DFT results

At the r2SCAN+rVV10 level, a (110)-oriented AlRh2Mn surface [Fm-3m, cubic] (slab thickness = 4.2 Å) shows a surface energy σ of 2.41 J m⁻².